SiH3N(CH3)2 adsorbate on tetragonal MoSi2(112) (Si termination) precovered with N(CH3)2 at 4.0 nm⁻², in-plane cell area 1.24 nm²
functional: rev-vdW-DF2
carbon–nitrogen bond length in the adsorbate: 1.45 Å
nitrogen–silicon bond length in the adsorbate: 1.72 Å
maximum Si-H bond length within the adsorbate: 1.51 Å

Br-precovered (8.8 atoms/nm²), Si-terminated C54-TiSi2(111) with adsorbed SiH3N(CH3)2, in-plane cell area 1.36 nm²
functional: rev-vdW-DF2
remark: the surface itself rearranges; an adsorbed state may be short-lived; it may split as it lands; the layer has a lower arrangement that the search missed; may include a further rebuilding of the surface; the layer is metastable
carbon–nitrogen bond length in the adsorbate: 1.46 Å
nitrogen–silicon bond length in the adsorbate: 1.74 Å
maximum Si-H bond length within the adsorbate: 1.50 Å